Relaxed structures from a DFT study of the ligand transfer F* + Ga(CH3)3 → CH3* + GaF(CH3)2, which hands CH3 to a top Ga atom (originally bonded to 5 F) on GaF3(01-12) at its fivefold site

They can include metastable forms and reference structures, such as a clean host or a free molecule. Learned potentials proposed many of the starting structures, and made any amorphous part.

A slab (C3F144Ga49H9), relaxed in r2SCAN+rVV10 with the first 56 atoms held:
205
Lattice="14.2072 0 0 0.9766 14.1736 0 0 0 30" pbc="T T F"
F 6.819 0.623 6
F 13.922 0.623 6
F 3.511 4.167 6.001
F 10.614 4.166 6
F 7.306 7.71 6
F 14.411 7.71 6
F 3.999 11.253 6
F 11.103 11.253 6
F 2.131 0.551 7.268
F 9.235 0.551 7.268
F 4.355 1.89 7.332
F 11.459 1.89 7.331
F 5.927 4.095 7.269
F 13.031 4.095 7.268
F 1.047 5.433 7.332
F 8.151 5.433 7.331
F 2.62 7.638 7.269
F 9.723 7.638 7.268
F 4.843 8.977 7.332
F 11.947 8.977 7.331
F 6.415 11.182 7.269
F 13.519 11.181 7.269
F 1.536 12.52 7.332
F 8.639 12.52 7.331
Ga 0.254 0.226 7.605
Ga 7.357 0.226 7.605
Ga 4.05 3.77 7.606
Ga 11.153 3.77 7.605
Ga 0.742 7.313 7.606
Ga 7.846 7.313 7.605
Ga 4.538 10.857 7.606
Ga 11.642 10.857 7.605
Ga 3.792 0.278 8.02
Ga 10.896 0.278 8.02
Ga 0.484 3.821 8.02
Ga 7.588 3.821 8.02
Ga 4.28 7.365 8.02
Ga 11.384 7.365 8.02
Ga 0.973 10.908 8.02
Ga 8.076 10.908 8.02
F 7.137 2.047 8.249
F 14.241 2.047 8.249
F 2.252 3.317 8.225
F 9.355 3.317 8.225
F 3.829 5.591 8.25
F 10.933 5.591 8.249
F 6.048 6.86 8.226
F 13.151 6.86 8.225
F 7.626 9.134 8.249
F 14.729 9.134 8.25
F 2.74 10.403 8.226
F 9.844 10.403 8.225
F 4.318 12.678 8.249
F 11.421 12.678 8.249
F 6.536 13.947 8.225
F 13.639 13.947 8.225
F 4.579 3.433 9.456
F 11.671 3.445 9.464
F 1.221 7.038 9.531
F 8.381 6.986 9.454
F 5.068 10.532 9.462
F 12.16 10.541 9.468
F 1.751 14.07 9.46
F 8.853 14.079 9.467
F 3.416 0.878 9.71
F 10.515 0.878 9.709
F 7.214 4.425 9.709
F 14.315 4.409 9.711
F 3.903 7.992 9.694
F 11.038 7.976 9.712
F 7.7 11.515 9.708
F 14.805 11.489 9.716
F 4.836 5.775 10.829
F 6.271 7.98 10.812
F 2.953 11.508 10.846
F 5.765 0.885 10.861
F 12.865 0.89 10.855
F 1.014 2.229 10.857
F 8.111 2.247 10.878
F 2.464 4.412 10.851
F 9.563 4.431 10.86
F 11.91 5.788 10.868
F 8.608 9.339 10.867
F 10.047 11.528 10.857
F 5.295 12.872 10.877
F 12.394 12.879 10.877
F 13.386 7.992 10.978
F 1.506 9.315 10.968
Ga 0.463 0.464 11.21
Ga 7.57 0.471 11.216
Ga 4.267 4.011 11.199
Ga 11.373 4.015 11.215
Ga 8.066 7.56 11.198
Ga 4.75 11.092 11.21
Ga 11.853 11.101 11.222
Ga 0.976 7.54 11.374
Ga 4.529 7.552 11.43
Ga 4.02 0.472 11.478
Ga 11.125 0.478 11.479
Ga 0.719 3.998 11.478
Ga 7.822 4.024 11.477
Ga 11.624 7.566 11.483
Ga 1.203 11.1 11.485
Ga 8.31 11.11 11.477
F 2.213 0.053 11.829
F 9.314 0.06 11.832
F 3.741 2.302 11.838
F 10.826 2.304 11.834
F 6.013 3.603 11.828
F 13.111 3.579 11.826
F 7.53 5.853 11.835
F 2.765 7.078 11.811
F 9.802 7.143 11.807
F 4.253 9.376 11.846
F 11.304 9.4 11.837
F 6.502 10.689 11.827
F 13.595 10.701 11.847
F 0.904 12.937 11.821
F 8.015 12.937 11.846
F 0.412 5.8 11.856
F 0.087 1.096 12.981
F 7.195 1.108 12.989
F 10.99 4.64 12.985
F 3.902 4.662 12.967
F 7.684 8.204 12.967
F 4.383 11.73 12.983
F 11.46 11.754 12.985
F 4.559 0.124 13.236
F 11.652 0.142 13.24
F 1.254 3.586 13.22
F 8.347 3.684 13.24
F 5.159 7.188 13.155
F 12.109 7.203 13.228
F 0.768 8.046 13.184
F 1.782 10.849 13.224
F 8.835 10.771 13.242
F 2.48 1.042 14.448
F 4.87 2.437 14.436
F 1.567 5.871 14.374
F 10.065 8.142 14.391
F 3.105 8.169 14.417
F 6.749 11.677 14.44
F 13.836 11.752 14.445
F 9.564 1.037 14.459
F 11.933 2.446 14.481
F 13.364 4.546 14.487
F 6.268 4.578 14.459
F 8.654 5.988 14.486
F 12.41 9.562 14.483
F 2.048 13.097 14.493
F 9.121 13.079 14.516
Ga 4.47 4.232 14.643
Ga 8.288 7.791 14.64
F 5.394 9.545 14.552
Ga 0.669 0.712 14.67
Ga 7.766 0.708 14.677
Ga 11.558 4.249 14.679
Ga 4.948 11.356 14.673
Ga 12.048 11.352 14.669
Ga 4.812 7.757 14.951
Ga 4.271 0.696 15.083
Ga 11.371 0.686 15.098
Ga 0.985 4.225 15.058
Ga 8.071 4.224 15.098
Ga 1.263 7.681 15.061
Ga 11.854 7.774 15.08
Ga 1.428 11.332 15.073
Ga 8.546 11.307 15.097
F 6.631 7.324 15.337
F 13.61 7.271 15.312
F 0.888 9.577 15.292
F 6.124 0.256 15.38
F 13.228 0.264 15.375
F 0.532 2.372 15.443
F 7.602 2.381 15.445
F 2.871 3.783 15.4
F 9.907 3.776 15.379
F 4.333 5.942 15.396
F 11.345 5.907 15.432
F 8.104 9.443 15.435
F 3.33 10.878 15.396
F 10.397 10.907 15.386
F 4.797 13.023 15.45
F 11.87 13.021 15.446
F 11.01 1.247 16.709
F 3.942 1.281 16.693
F 0.687 4.717 16.713
F 7.679 4.795 16.704
F 4.644 8.238 16.732
F 11.4 8.32 16.678
F 8.126 11.806 16.715
F 1.168 11.899 16.709
H 2.511 6.603 16.932
C 1.816 7.446 16.944
H 2.23 8.423 17.198
H 0.966 7.206 17.576
H 3.814 5.006 18.027
H 5.491 5.605 18.016
Ga 3.91 7.514 18.421
C 4.519 5.684 18.509
H 3.205 9.911 18.789
C 3.66 9.144 19.416
H 4.631 5.374 19.547
H 4.636 9.501 19.751
H 3.031 8.981 20.291

A slab (C3F144Ga49H9), relaxed in r2SCAN+rVV10 with the first 56 atoms held:
205
Lattice="14.2072 0 0 0.9766 14.1736 0 0 0 30" pbc="T T F"
F 6.819 0.623 6
F 13.922 0.623 6
F 3.511 4.167 6.001
F 10.614 4.166 6
F 7.306 7.71 6
F 14.411 7.71 6
F 3.999 11.253 6
F 11.103 11.253 6
F 2.131 0.551 7.268
F 9.235 0.551 7.268
F 4.355 1.89 7.332
F 11.459 1.89 7.331
F 5.927 4.095 7.269
F 13.031 4.095 7.268
F 1.047 5.433 7.332
F 8.151 5.433 7.331
F 2.62 7.638 7.269
F 9.723 7.638 7.268
F 4.843 8.977 7.332
F 11.947 8.977 7.331
F 6.415 11.182 7.269
F 13.519 11.181 7.269
F 1.536 12.52 7.332
F 8.639 12.52 7.331
Ga 0.254 0.226 7.605
Ga 7.357 0.226 7.605
Ga 4.05 3.77 7.606
Ga 11.153 3.77 7.605
Ga 0.742 7.313 7.606
Ga 7.846 7.313 7.605
Ga 4.538 10.857 7.606
Ga 11.642 10.857 7.605
Ga 3.792 0.278 8.02
Ga 10.896 0.278 8.02
Ga 0.484 3.821 8.02
Ga 7.588 3.821 8.02
Ga 4.28 7.365 8.02
Ga 11.384 7.365 8.02
Ga 0.973 10.908 8.02
Ga 8.076 10.908 8.02
F 7.137 2.047 8.249
F 14.241 2.047 8.249
F 2.252 3.317 8.225
F 9.355 3.317 8.225
F 3.829 5.591 8.25
F 10.933 5.591 8.249
F 6.048 6.86 8.226
F 13.151 6.86 8.225
F 7.626 9.134 8.249
F 14.729 9.134 8.25
F 2.74 10.403 8.226
F 9.844 10.403 8.225
F 4.318 12.678 8.249
F 11.421 12.678 8.249
F 6.536 13.947 8.225
F 13.639 13.947 8.225
F 4.579 3.433 9.457
F 11.671 3.445 9.464
F 1.221 7.037 9.531
F 8.38 6.987 9.455
F 5.068 10.531 9.462
F 12.161 10.54 9.468
F 1.752 14.07 9.46
F 8.853 14.079 9.467
F 3.416 0.878 9.71
F 10.514 0.878 9.709
F 7.214 4.425 9.709
F 14.315 4.409 9.71
F 3.906 7.99 9.696
F 11.038 7.976 9.712
F 7.699 11.516 9.708
F 14.806 11.489 9.716
F 2.464 4.411 10.85
F 4.836 5.774 10.832
F 6.271 7.98 10.815
F 2.953 11.507 10.847
F 5.765 0.885 10.86
F 12.865 0.889 10.854
F 1.014 2.229 10.856
F 8.112 2.248 10.877
F 9.563 4.431 10.86
F 11.91 5.788 10.868
F 8.607 9.339 10.867
F 10.047 11.528 10.856
F 5.295 12.871 10.877
F 12.394 12.879 10.875
F 13.386 7.991 10.978
F 1.506 9.315 10.968
Ga 0.463 0.463 11.209
Ga 7.57 0.471 11.216
Ga 4.267 4.011 11.198
Ga 11.372 4.014 11.215
Ga 8.065 7.56 11.2
Ga 4.75 11.091 11.21
Ga 11.853 11.101 11.221
Ga 0.977 7.539 11.374
Ga 4.53 7.552 11.434
Ga 4.021 0.471 11.477
Ga 11.125 0.478 11.478
Ga 0.719 3.997 11.477
Ga 7.822 4.024 11.476
Ga 11.623 7.566 11.482
Ga 1.204 11.099 11.485
Ga 8.31 11.11 11.474
F 2.214 0.053 11.829
F 9.314 0.061 11.832
F 3.741 2.302 11.838
F 10.826 2.304 11.834
F 6.013 3.602 11.828
F 13.111 3.579 11.826
F 7.529 5.853 11.836
F 2.765 7.078 11.813
F 9.802 7.143 11.808
F 4.254 9.376 11.848
F 11.304 9.4 11.836
F 6.502 10.689 11.827
F 13.595 10.7 11.846
F 0.905 12.936 11.821
F 8.014 12.937 11.844
F 0.413 5.799 11.855
F 0.088 1.096 12.98
F 7.196 1.111 12.988
F 10.99 4.64 12.986
F 3.901 4.66 12.966
F 7.683 8.204 12.97
F 4.385 11.728 12.985
F 11.46 11.753 12.983
F 4.561 0.122 13.235
F 11.652 0.14 13.24
F 1.253 3.584 13.219
F 8.349 3.685 13.24
F 5.157 7.192 13.162
F 12.106 7.204 13.228
F 0.769 8.046 13.184
F 1.782 10.846 13.224
F 8.834 10.768 13.238
F 2.483 1.041 14.445
F 4.875 2.436 14.438
F 1.568 5.868 14.372
F 10.063 8.144 14.397
F 3.104 8.17 14.423
F 6.749 11.673 14.445
F 13.838 11.753 14.44
F 9.566 1.037 14.464
F 11.932 2.445 14.48
F 13.364 4.544 14.488
F 6.268 4.579 14.455
F 8.65 5.991 14.488
F 12.414 9.56 14.482
F 2.052 13.095 14.489
F 9.124 13.079 14.493
Ga 4.471 4.229 14.641
Ga 8.285 7.796 14.644
F 5.392 9.543 14.572
Ga 0.672 0.709 14.668
Ga 7.768 0.707 14.675
Ga 11.558 4.248 14.679
Ga 4.947 11.355 14.675
Ga 12.052 11.351 14.666
Ga 4.809 7.755 14.964
Ga 4.275 0.694 15.082
Ga 11.375 0.684 15.098
Ga 0.986 4.222 15.056
Ga 8.071 4.225 15.096
Ga 1.261 7.68 15.06
Ga 11.854 7.774 15.081
Ga 1.428 11.331 15.074
Ga 8.553 11.312 15.091
F 6.631 7.329 15.346
F 13.609 7.267 15.308
F 0.888 9.577 15.294
F 6.128 0.253 15.378
F 13.231 0.261 15.371
F 0.533 2.369 15.441
F 7.602 2.38 15.443
F 2.871 3.778 15.396
F 9.907 3.778 15.381
F 4.331 5.938 15.394
F 11.344 5.907 15.431
F 8.105 9.451 15.437
F 3.328 10.879 15.397
F 10.4 10.904 15.378
F 11.872 13.019 15.446
F 4.798 13.022 15.452
F 11.022 1.245 16.711
F 3.945 1.277 16.692
F 0.689 4.71 16.712
F 7.675 4.795 16.702
F 11.405 8.322 16.679
F 8.157 11.839 16.705
F 1.163 11.905 16.705
F 4.632 8.213 16.752
H 2.504 6.588 16.916
C 1.807 7.431 16.941
H 2.219 8.404 17.212
H 0.957 7.175 17.568
H 5.475 5.527 17.93
H 3.799 4.923 17.995
Ga 3.894 7.424 18.417
C 4.52 5.598 18.456
H 3.368 9.851 18.839
H 4.671 5.282 19.489
C 3.564 8.994 19.483
H 2.702 8.836 20.131
H 4.432 9.209 20.107

A slab (C3F144Ga49H9), relaxed in r2SCAN+rVV10 with the first 56 atoms held:
205
Lattice="14.2072 0 0 0.9766 14.1736 0 0 0 30" pbc="T T F"
F 6.819 0.623 6
F 13.922 0.623 6
F 3.511 4.167 6.001
F 10.614 4.166 6
F 7.306 7.71 6
F 14.411 7.71 6
F 3.999 11.253 6
F 11.103 11.253 6
F 2.131 0.551 7.268
F 9.235 0.551 7.268
F 4.355 1.89 7.332
F 11.459 1.89 7.331
F 5.927 4.095 7.269
F 13.031 4.095 7.268
F 1.047 5.433 7.332
F 8.151 5.433 7.331
F 2.62 7.638 7.269
F 9.723 7.638 7.268
F 4.843 8.977 7.332
F 11.947 8.977 7.331
F 6.415 11.182 7.269
F 13.519 11.181 7.269
F 1.536 12.52 7.332
F 8.639 12.52 7.331
Ga 0.254 0.226 7.605
Ga 7.357 0.226 7.605
Ga 4.05 3.77 7.606
Ga 11.153 3.77 7.605
Ga 0.742 7.313 7.606
Ga 7.846 7.313 7.605
Ga 4.538 10.857 7.606
Ga 11.642 10.857 7.605
Ga 3.792 0.278 8.02
Ga 10.896 0.278 8.02
Ga 0.484 3.821 8.02
Ga 7.588 3.821 8.02
Ga 4.28 7.365 8.02
Ga 11.384 7.365 8.02
Ga 0.973 10.908 8.02
Ga 8.076 10.908 8.02
F 7.137 2.047 8.249
F 14.241 2.047 8.249
F 2.252 3.317 8.225
F 9.355 3.317 8.225
F 3.829 5.591 8.25
F 10.933 5.591 8.249
F 6.048 6.86 8.226
F 13.151 6.86 8.225
F 7.626 9.134 8.249
F 14.729 9.134 8.25
F 2.74 10.403 8.226
F 9.844 10.403 8.225
F 4.318 12.678 8.249
F 11.421 12.678 8.249
F 6.536 13.947 8.225
F 13.639 13.947 8.225
F 4.581 3.434 9.456
F 11.675 3.443 9.463
F 1.216 7.034 9.532
F 8.377 6.99 9.459
F 5.065 10.536 9.463
F 12.16 10.54 9.468
F 1.753 14.065 9.456
F 8.855 14.079 9.466
F 3.414 0.88 9.709
F 10.513 0.881 9.708
F 7.217 4.424 9.71
F 14.299 4.425 9.7
F 3.922 7.972 9.707
F 11.04 7.975 9.713
F 7.701 11.516 9.708
F 14.804 11.49 9.715
F 1.005 2.228 10.832
F 2.465 4.408 10.835
F 6.271 7.978 10.838
F 2.949 11.514 10.847
F 5.766 0.888 10.859
F 12.864 0.89 10.85
F 8.115 2.247 10.876
F 9.569 4.431 10.864
F 4.842 5.771 10.854
F 11.914 5.787 10.868
F 8.608 9.339 10.867
F 10.047 11.529 10.857
F 5.293 12.875 10.874
F 12.393 12.88 10.873
F 13.386 7.984 10.985
F 1.502 9.312 10.964
Ga 0.462 0.46 11.201
Ga 7.569 0.471 11.216
Ga 4.271 4.011 11.199
Ga 11.375 4.014 11.212
Ga 8.066 7.56 11.208
Ga 4.747 11.093 11.215
Ga 11.85 11.101 11.221
Ga 0.718 3.999 11.441
Ga 0.979 7.539 11.377
Ga 4.022 0.472 11.475
Ga 11.124 0.478 11.475
Ga 7.823 4.022 11.478
Ga 4.533 7.551 11.47
Ga 11.622 7.566 11.485
Ga 1.203 11.097 11.483
Ga 8.308 11.109 11.477
F 2.211 0.062 11.829
F 9.315 0.065 11.836
F 3.739 2.302 11.835
F 10.833 2.306 11.835
F 6.015 3.594 11.83
F 13.117 3.585 11.83
F 7.534 5.848 11.84
F 2.76 7.065 11.806
F 9.806 7.14 11.81
F 4.238 9.381 11.84
F 11.305 9.4 11.839
F 6.501 10.692 11.827
F 13.593 10.7 11.841
F 0.902 12.938 11.819
F 8.013 12.939 11.84
F 0.422 5.79 11.866
F 0.086 1.109 12.97
F 7.198 1.112 12.989
F 3.88 4.641 12.97
F 11.019 4.646 12.991
F 7.707 8.203 12.977
F 4.389 11.747 12.981
F 11.463 11.756 12.983
F 4.564 0.139 13.236
F 11.655 0.138 13.237
F 1.252 3.552 13.182
F 8.371 3.677 13.233
F 5.134 7.193 13.2
F 12.094 7.201 13.234
F 0.761 8.035 13.189
F 1.772 10.825 13.22
F 8.836 10.774 13.239
F 2.48 1.05 14.441
F 6.284 4.58 14.414
F 1.541 5.83 14.43
F 3.071 8.14 14.357
F 13.84 11.748 14.428
F 2.065 13.086 14.426
F 9.572 1.033 14.485
F 4.871 2.446 14.473
F 11.942 2.442 14.454
F 8.665 5.983 14.485
F 10.062 8.129 14.462
F 5.389 9.554 14.469
F 12.413 9.556 14.487
F 6.754 11.692 14.463
F 9.124 13.083 14.482
Ga 0.679 0.685 14.643
Ga 4.488 4.245 14.641
F 13.386 4.515 14.608
Ga 7.766 0.703 14.676
Ga 11.547 4.233 14.685
Ga 8.27 7.79 14.666
Ga 4.951 11.339 14.671
Ga 12.057 11.351 14.665
Ga 1.013 4.161 14.987
Ga 4.78 7.79 15.035
Ga 4.274 0.686 15.087
Ga 11.382 0.68 15.091
Ga 8.069 4.229 15.084
Ga 1.302 7.726 15.066
Ga 11.869 7.771 15.088
Ga 1.441 11.338 15.068
Ga 8.552 11.313 15.096
F 6.633 7.319 15.345
F 13.63 7.262 15.29
F 0.886 9.593 15.328
F 6.122 0.259 15.389
F 13.248 0.262 15.36
F 0.543 2.359 15.441
F 7.6 2.378 15.431
F 2.851 3.753 15.374
F 9.908 3.761 15.385
F 4.324 5.903 15.421
F 11.369 5.888 15.447
F 8.1 9.464 15.434
F 3.32 10.884 15.377
F 10.408 10.908 15.377
F 4.789 13.022 15.438
F 11.886 13.022 15.453
F 3.902 1.278 16.692
F 11.086 1.277 16.704
F 7.676 4.769 16.696
F 4.536 8.286 16.697
F 11.488 8.286 16.716
F 8.196 11.872 16.708
F 1.157 11.995 16.665
F 0.733 4.569 16.775
H 2.504 6.557 16.926
C 1.751 7.351 16.951
H 0.788 7.088 17.392
H 2.18 8.207 17.464
H 3.379 3.468 17.935
H 4.096 5.101 17.909
C 3.392 4.446 18.422
Ga 1.614 5.194 18.425
H 13.461 5.928 18.91
H 3.734 4.318 19.449
C 14.311 5.644 19.53
H 14.033 4.784 20.141
H 14.558 6.473 20.193

A slab (CF143Ga48H3), relaxed in r2SCAN+rVV10 with the first 56 atoms held:
195
Lattice="14.2072 0 0 0.9766 14.1736 0 0 0 30" pbc="T T F"
F 6.819 0.623 6
F 13.922 0.623 6
F 3.511 4.167 6.001
F 10.614 4.166 6
F 7.306 7.71 6
F 14.411 7.71 6
F 3.999 11.253 6
F 11.103 11.253 6
F 2.131 0.551 7.268
F 9.235 0.551 7.268
F 4.355 1.89 7.332
F 11.459 1.89 7.331
F 5.927 4.095 7.269
F 13.031 4.095 7.268
F 1.047 5.433 7.332
F 8.151 5.433 7.331
F 2.62 7.638 7.269
F 9.723 7.638 7.268
F 4.843 8.977 7.332
F 11.947 8.977 7.331
F 6.415 11.182 7.269
F 13.519 11.181 7.269
F 1.536 12.52 7.332
F 8.639 12.52 7.331
Ga 0.254 0.226 7.605
Ga 7.357 0.226 7.605
Ga 4.05 3.77 7.606
Ga 11.153 3.77 7.605
Ga 0.742 7.313 7.606
Ga 7.846 7.313 7.605
Ga 4.538 10.857 7.606
Ga 11.642 10.857 7.605
Ga 3.792 0.278 8.02
Ga 10.896 0.278 8.02
Ga 0.484 3.821 8.02
Ga 7.588 3.821 8.02
Ga 4.28 7.365 8.02
Ga 11.384 7.365 8.02
Ga 0.973 10.908 8.02
Ga 8.076 10.908 8.02
F 7.137 2.047 8.249
F 14.241 2.047 8.249
F 2.252 3.317 8.225
F 9.355 3.317 8.225
F 3.829 5.591 8.25
F 10.933 5.591 8.249
F 6.048 6.86 8.226
F 13.151 6.86 8.225
F 7.626 9.134 8.249
F 14.729 9.134 8.25
F 2.74 10.403 8.226
F 9.844 10.403 8.225
F 4.318 12.678 8.249
F 11.421 12.678 8.249
F 6.536 13.947 8.225
F 13.639 13.947 8.225
F 4.583 3.437 9.46
F 11.673 3.447 9.472
F 1.207 7.035 9.546
F 8.374 6.991 9.46
F 5.062 10.539 9.464
F 12.159 10.544 9.468
F 1.751 14.06 9.456
F 8.857 14.084 9.467
F 3.414 0.88 9.709
F 10.519 0.886 9.708
F 7.227 4.421 9.714
F 14.265 4.459 9.673
F 3.923 7.962 9.711
F 11.045 7.975 9.713
F 7.702 11.518 9.707
F 14.806 11.486 9.717
F 0.995 2.221 10.784
F 2.471 4.407 10.807
F 6.265 7.976 10.838
F 5.767 0.894 10.859
F 12.869 0.895 10.859
F 8.12 2.251 10.878
F 9.579 4.437 10.897
F 4.841 5.764 10.874
F 11.919 5.784 10.874
F 8.606 9.341 10.867
F 2.946 11.516 10.85
F 10.046 11.536 10.856
F 5.292 12.879 10.874
F 12.397 12.886 10.871
F 13.387 7.974 10.998
F 1.5 9.307 10.977
Ga 0.462 0.454 11.203
Ga 7.571 0.475 11.217
Ga 4.276 4.009 11.209
Ga 11.384 4.016 11.227
Ga 8.061 7.563 11.21
Ga 4.744 11.093 11.218
Ga 11.848 11.106 11.222
Ga 0.718 3.997 11.36
Ga 0.978 7.537 11.406
Ga 4.025 0.472 11.474
Ga 11.126 0.479 11.475
Ga 7.825 4.024 11.486
Ga 4.53 7.552 11.48
Ga 11.618 7.57 11.488
Ga 1.202 11.092 11.488
Ga 8.307 11.111 11.477
F 2.21 0.073 11.83
F 9.319 0.069 11.837
F 3.732 2.303 11.829
F 10.842 2.309 11.843
F 6.016 3.591 11.839
F 13.14 3.582 11.829
F 7.529 5.849 11.84
F 2.76 7.051 11.806
F 9.803 7.135 11.801
F 4.23 9.382 11.837
F 11.299 9.405 11.835
F 6.499 10.694 11.823
F 13.59 10.701 11.84
F 0.901 12.937 11.822
F 8.013 12.944 11.837
F 0.438 5.761 11.876
F 0.101 1.111 12.985
F 7.201 1.119 12.986
F 3.847 4.611 12.999
F 11.105 4.643 13.025
F 7.697 8.203 12.974
F 4.39 11.753 12.98
F 11.467 11.773 12.981
F 1.28 3.454 13.08
F 4.558 0.16 13.241
F 11.674 0.152 13.238
F 8.381 3.686 13.239
F 5.12 7.185 13.207
F 12.088 7.208 13.232
F 0.766 7.997 13.218
F 1.766 10.815 13.223
F 8.837 10.782 13.237
F 11.984 2.469 14.432
F 6.279 4.577 14.407
F 1.478 5.757 14.426
F 3.052 8.114 14.369
F 10.045 8.14 14.411
F 5.384 9.554 14.421
F 13.844 11.76 14.423
F 2.076 13.075 14.401
F 9.583 1.049 14.47
F 2.473 1.068 14.454
F 4.822 2.471 14.502
F 8.661 5.989 14.494
F 12.408 9.578 14.47
F 6.753 11.695 14.464
F 9.134 13.094 14.47
Ga 0.693 0.659 14.656
Ga 7.776 0.709 14.673
Ga 11.559 4.235 14.746
Ga 4.484 4.268 14.679
Ga 8.26 7.799 14.67
Ga 4.952 11.329 14.671
Ga 12.061 11.371 14.667
Ga 1.057 4.063 14.799
F 13.444 4.483 14.958
Ga 4.762 7.806 15.049
Ga 4.281 0.675 15.103
Ga 11.388 0.7 15.082
Ga 8.066 4.236 15.09
Ga 11.844 7.804 15.082
Ga 1.444 11.328 15.074
Ga 8.554 11.322 15.098
Ga 1.291 7.722 15.161
F 6.623 7.328 15.341
F 13.591 7.289 15.29
F 6.128 0.263 15.376
F 13.267 0.3 15.381
F 7.601 2.381 15.423
F 2.799 3.8 15.449
F 9.908 3.754 15.395
F 4.327 5.911 15.447
F 11.358 5.902 15.441
F 8.101 9.476 15.435
F 0.879 9.596 15.35
F 3.319 10.877 15.372
F 10.413 10.932 15.375
F 4.781 13.018 15.426
F 0.589 2.389 15.478
F 11.9 13.049 15.451
F 1.156 12.045 16.641
F 3.904 1.266 16.698
F 11.106 1.339 16.677
F 7.663 4.764 16.698
F 11.39 8.332 16.682
F 4.548 8.382 16.682
F 8.202 11.905 16.7
H 2.456 6.414 17.035
C 1.724 7.218 16.988
H 0.804 6.915 17.488
H 2.145 8.08 17.504
